{"formula": "α-cristobalite SiO2(101) with 4.9 single silanols per nm²", "case": "reaction O-B(OiPr)2* + H2O → O-B(OH)(OiPr)* + iPrOH (co-reactant's ligand exchange; following O-H* + B(OiPr)3 → O-B(OiPr)2* + iPrOH; the grafted B is bonded to one O of the surface), 1.63 nm² cell", "xc": "transition-state theory on HSE06-D3(BJ)//r2SCAN+rVV10 with a CCSD(T) cluster correction", "remark": "r2SCAN+rVV10 missed its lab check on barriers; the products lie above the transition state", "log10 of the barrier-crossing rate in s⁻¹ per vacant site from the gas phase at 100 °C and 1 Torr": -2.6, "log10 of the barrier-crossing rate in s⁻¹ per vacant site from the gas phase at 200 °C and 1 Torr": -2.0, "log10 of the barrier-crossing rate in s⁻¹ per vacant site from the gas phase at 300 °C and 1 Torr": -1.6, "log10 of the barrier-crossing rate in s⁻¹ per vacant site from the gas phase at 400 °C and 1 Torr": -1.3, "decadic logarithm of the unimolecular rate constant (s⁻¹) for reaction of the adsorbed complex at 100 °C": 1.5, "decadic logarithm of the unimolecular rate constant (s⁻¹) for reaction of the adsorbed complex at 200 °C": 3.6}